{"compound": "Cu3CsO2", "space_group": "P-3m1", "system": "temperature: 900, bands: hse06, carriers: electrons, doping: 19", "method": "strained cells' stresses (r2SCAN+U)", "longitudinal modulus, as AMSET was given it [GPa]": 36}
{"compound": "GaInAu2Te4", "space_group": "I222", "system": "temperature: 600, bands: hse06, carriers: holes, doping: 19", "method": "strained cells' stresses (r2SCAN)", "longitudinal modulus, as AMSET was given it [GPa]": 31}
{"compound": "Cu2SiTe2Se", "space_group": "Cmc21", "method": "strained cells' stresses (r2SCAN)", "longitudinal modulus, as AMSET was given it [GPa]": 99}
{"compound": "thorium(IV) phosphide", "space_group": "I-43d", "system": "temperature: 600, bands: hse06, carriers: electrons, doping: 19", "method": "strained cells' stresses (r2SCAN)", "longitudinal modulus, as AMSET was given it [GPa]": 191}
{"compound": "Sn6Ge7Te10S3", "space_group": "R3", "system": "temperature: 300, bands: hse06, carriers: holes, doping: 19", "method": "strained cells' stresses (r2SCAN+rVV10)", "longitudinal modulus, as AMSET was given it [GPa]": 62}
{"compound": "Sn2CuIr2ZrHfLi", "space_group": "R3m", "system": "temperature: 600, bands: hse06, carriers: holes, doping: 19", "method": "strained cells' stresses (r2SCAN+rVV10)", "longitudinal modulus, as AMSET was given it [GPa]": 233}
{"compound": "ScHgCsTe3", "space_group": "Cmcm", "system": "temperature: 300, bands: hse06, carriers: holes, doping: 19", "method": "strained cells' stresses (r2SCAN)", "longitudinal modulus, as AMSET was given it [GPa]": 40}
{"compound": "Bi2Sn3Au3Pt2Sc5", "space_group": "Imm2", "system": "temperature: 300, bands: hse06, carriers: holes, doping: 19", "method": "strained cells' stresses (r2SCAN)", "longitudinal modulus, as AMSET was given it [GPa]": 167}
{"compound": "AlAg2BSe4", "space_group": "I-4", "method": "strained cells' stresses (r2SCAN)", "longitudinal modulus, as AMSET was given it [GPa]": 92}
{"compound": "palladium bromide", "space_group": "Pnnm", "system": "temperature: 600, bands: hse06, carriers: electrons, doping: 19", "method": "strained cells' stresses (r2SCAN)", "longitudinal modulus, as AMSET was given it [GPa]": 19}
{"compound": "MoW3Hg2Se6S2", "space_group": "P-3m1", "system": "temperature: 600, bands: hse06, carriers: electrons, doping: 19", "method": "strained cells' stresses (r2SCAN+rVV10)", "longitudinal modulus, as AMSET was given it [GPa]": 82}
{"compound": "CaGa2O4", "space_group": "Fd-3m", "system": "temperature: 300, carriers: electrons, doping: 19", "method": "DFT-r2SCAN", "longitudinal modulus, as AMSET was given it [GPa]": 222}
{"compound": "Tl2SiTe3", "space_group": "Pnma", "system": "temperature: 600, bands: hse06, carriers: electrons, doping: 19", "method": "strained cells' stresses (r2SCAN+rVV10)", "longitudinal modulus, as AMSET was given it [GPa]": 37}
{"compound": "ZnCo2Se4", "space_group": "Fd-3m", "system": "temperature: 600, bands: hse06, carriers: electrons, doping: 19", "method": "strained cells' stresses (r2SCAN+rVV10)", "longitudinal modulus, as AMSET was given it [GPa]": 166}
{"compound": "GaAuZn2Te4", "space_group": "I-42m", "system": "temperature: 900, bands: hse06, carriers: electrons, doping: 19", "method": "strained cells' stresses (r2SCAN+rVV10)", "longitudinal modulus, as AMSET was given it [GPa]": 85}
{"compound": "KGeSb", "space_group": "Pnma", "method": "strained cells' stresses (r2SCAN+rVV10)", "longitudinal modulus, as AMSET was given it [GPa]": 20}